DFT results

La2FeTe4 (No. 119)
functional: r²SCAN+rVV10
net magnetic moment μ: 0.00 μ_B/atom